When the band of the rock of CH3 bonded to N (mixed with the antisymmetric N-C stretch of CH3 bonded to N; the 3rd highest in wavenumber of 3 such; 7 modes per cell) at the reacting site after the step Hf(NMe2)4 → Hf(NMe2)3* + NMe2* on uncovered (111) face of aluminum (1.1 nm² per periodic cell) is calculated with rev-vdW-DF2 (remark: such values missed their lab check in r2SCAN+rVV10; the product may have lower forms), the mean harmonic wavenumber weighted by IR intensity is 1041 cm⁻¹.
When Zn substituting for Dy in cubic dysprosium oxide (8a site, CN = 6 (O), d_avg = 2.28 Å) is calculated with DD-RSH-CAM (remark: a lower state may be missing; a charge may not be stable; the host's gap may be too wide; this method missed its lab check; 4f levels left out), the (-/3-) transition level above the valence band is 6.67 eV and the (-/3-) transition level below the conduction band is 0.06 eV.
We ran binary-encounter-Bethe (BEB) theory on G0W0 levels//ωB97X-D3(BJ) on gaseous ZrHF3 (name: trifluorohydridozirconium) (remark: not checked against measurements) and found that its ionization rate constant K_iz for Maxwellian electrons at T_e = 2 eV is 6.4e-17 m³/s, its ionization rate constant K_iz for Maxwellian electrons at T_e = 3 eV is 7.3e-16 m³/s, its ionization rate constant K_iz for Maxwellian electrons at T_e = 5 eV is 6.3e-15 m³/s and its ionization rate constant K_iz for Maxwellian electrons at T_e = 10 eV is 4e-14 m³/s.
When the etch step O3(g) → O (on 1 Se) + O2 (near the surface, with no covalent bond to it) (O3 breaking its O-O bond) on WSe₂ (monolayer) (1.51 nm² slab cell) is calculated with rev-vdW-DF2//r2SCAN+rVV10 (remark: not checked against measurements), the adsorption energy E_ads prior to reaction, with negative values for exothermic adsorption is -0.33 eV.
We ran r²SCAN on InAlP₂ in space group P-4m2 doped to 3.4×10²⁰ cm⁻³ with Ge on the P sublattice (1.56% of sites) (ordered alloy, periodically repeated neutral dopants, lattice constants fixed at the undoped r2SCAN values, no SOC) (remark: not checked against measurements; other states lie between the host-like edges) and found that its theoretical doping-induced change in the separation of the host-like conduction and valence band edges is -0.042 eV.
We ran PBEsol on the band of the Si-H stretch of SiH bonded to three C (the higher in wavenumber of 2 such; 2 modes per cell) beside the reacting site before the step SiH4(g) → SiH3* + H* (at two bonded surface atoms (bare Si and bare C)) on otherwise H-covered 4H-SiC(11-20) (1.1 nm² cell) and found that its ⟨d⟩ of the stretching bonds is 1.500 Å.
We ran r2SCAN ΔSCF on r2SCAN+rVV10 geometries on a C atom (bonded to O and 2 C; one of 2 alike) of intact adsorbed acetylacetone (enol) on fluorinated (001) surface of monoclinic HfO₂ with a bridging F coverage of 7.6 nm⁻² (areal coverage of 0.95 per square nanometer) (remark: not checked against measurements; one of several forms of this termination; the surface is metastable, as it has a lower form; less sure, as electrons probably drifted into a level that the hole pulls down) and found that its carbon 1s core-level binding-energy shift relative to C bonded to O and 2 C in gaseous Hacac, C-O 1.25 Å, C-C 1.43 to 1.50 Å is 0.65 eV and its final-state (screening) part of the C 1s shift (relative to C bonded to O and 2 C in gaseous Hacac, C-O 1.25 Å, C-C 1.43 to 1.50 Å) is -1.16 eV.
When the band of the O-H stretch of weakly hydrogen-bonded OH bonded to Hf and Si (mixed with the O-H stretch of weakly hydrogen-bonded OH bonded to Si; one mode per cell) at the reacting site after the step O-HfBr3* + H → O-HfBr2* + HBr (earlier: HfBr4 binds at O-H and loses Br as HBr) on α-cristobalite SiO₂(101) slab bearing 4.9 single silanols (≡Si-OH) per square nanometer of surface (1.6 nm² per periodic cell) is calculated with rev-vdW-DF2 (remark: the product may have lower forms), the ⟨d⟩ of the stretching bonds is 0.988 Å.
We ran r2SCAN+rVV10 on a polar o-phase (Pca21) Hf₀.₅Zr₀.₅O₂ (111) layer between two grounded Pt (111) contacts (6 cation planes thick, ordered alloy, fcc Pt strained to fit the film, abrupt single-domain model, polarization counted from cubic fluorite, with Al in place of all the outermost cations and 1/2 O removed for each outermost cation at its top interface, at the top electrode) (remark: this method missed its lab check; an electrode reconstructed; includes any change in the interface's bonding) and found that its ferroelectric modulation of the electron barrier height (polarisation away from minus towards the electrode) is -0.49 eV and its effective screening length of the electrodes is -0.066 Å.
When gaseous Ti(NEt2)4 (name: tetrakis(diethylamido)titanium) is calculated with ωB97M-V//ωB97X-D3(BJ), the N 2p contribution to the orbital from which the electron is removed in vertical ionisation is 73 %, the H 1s contribution to the orbital from which the electron is removed in vertical ionisation is 12 %, the C 2p contribution to the orbital from which the electron is removed in vertical ionisation is 7 %, the Ti 3d contribution to the orbital from which the electron is removed in vertical ionisation is 6 % and the RMS radius of the orbital vacated by vertical ionization is 2.0 Å.
We ran PBE0-D3(BJ)/SMD//B3LYP-D4 with no outer waters on the aqueous equilibrium [Cu(NO3)2(H2O)4] + NO3⁻ ⇌ [Cu(NO3)3(H2O)2]⁻ + 2 H2O (ligand, in any protonation state: nitrate) (remark: the same calculation in ωB97M-V/SMD missed its lab check; the method's mean absolute error on like measurements is 10.0 log units) and found that its log stability constant (log₁₀ K) at 25 °C is 2.0.
When the reaction Ge-H* + SiH2Cl2 → Ge-Cl* + SiH3Cl (ligand's swap with surface hydrogen) on Ge(100)-2×1 with both atoms of every dimer capped by a single H (in-plane supercell area 1.28 nm²) is calculated with ωB97M-V//r2SCAN+rVV10 with a CCSD(T) cluster correction (remark: not checked against measurements), the E_ads of the unreacted molecule (negative = bound) is -0.36 eV, the reaction energy from separated reactants to separated products is 0.19 eV, the reaction energy from separated reactants to adsorbed products, before desorption is -0.12 eV and the E_des of the gaseous product is 0.32 eV.
We ran r2SCAN molecular dynamics on the recoil ejection of Ag from the surface of Ag(100) without adsorbates (primary knock-on atom: outermost Ag with 8 Ag–Ag bonds to the surface, 3.781 eV along the outward normal, 1.33 nm² simulation cell, 0 K, one trajectory) and found that its height of the Ag atom above its initial position at 22.18 fs is 0.57 Å, its height of the Ag atom above its initial position at 40.82 fs is 1.01 Å, its height of the Ag atom above its initial position at 65.33 fs is 1.55 Å, its height of the Ag atom above its initial position at 93.27 fs is 2.08 Å, its height of the Ag atom above its initial position at 120.41 fs is 2.52 Å and its height of the Ag atom above its initial position at 156.38 fs is 3.01 Å.
We ran r2SCAN on HSE06 geometries on the C–Hf complex (C_Si–Hf_Si) in beta-silicon nitride (charge -3, spin 1/2, about C1 symmetry, nucleus: Hf with 5 N at 2.03 to 2.32 Å, part of the defect, 3.17 Å from the atom with the most spin) (remark: the isotropic part lacks core polarization) and found that its isotropic hyperfine coupling constant of ¹⁷⁷Hf is -2.89 MHz and its ¹⁷⁷Hf dipolar HFC A_dip (A∥ = A_iso + 2A_dip) is 5.84 MHz.
When an In atom (bonded to 6 O; 3.63 Å from the defect) at an O vacancy with one H 2.6 Å away (charge -1; as H on metal; the missing O was bonded to 3 In and 1 Ga; the metals nearest to the vacant site are In at 1.7 Å, Ga at 2.2 Å, In at 2.2 Å, Ga at 2.5 Å and Ga at 3.5 Å) in amorphous In-Ga oxide (In:Ga = 2:1) is calculated with LAK on r2SCAN geometries (remark: such values missed their lab check, which had only other elements; a learned potential made the glass; metals trap two of the electrons, and in HSE06 such forms are almost never as stable as charge +1; the sign means little, as η is near 1), the ¹¹⁵In nuclear quadrupole coupling constant (C_Q) is -75 MHz.
We ran HSE06 on the Al–H complex (Al_Hf–Hᵢ) in HfZrO₄ (HZO) (Pc) (polar orthorhombic phase, Hf and Zr in alternate (001) planes, charge +1, spin 1/2, about C1 symmetry, nucleus: O with 1 Hf at 2.13 Å, 1 Al at 2.14 Å and 1 Zr at 2.28 Å, with the most spin) (remark: a lower, rearranged state exists) and found that its isotropic part of the ¹⁷O hyperfine tensor is -48.3 MHz, its anisotropic part b of the ¹⁷O hyperfine interaction (A∥ = a_iso + 2b) is -123 MHz, its e²qQ/h for ¹⁷O is -13.6 MHz, its η_Q is 0.05, its integrated spin magnetization in the atom's Voronoi volume is 0.817 electrons and its integrated s spin density inside the atomic PAW sphere is 0.012 electrons.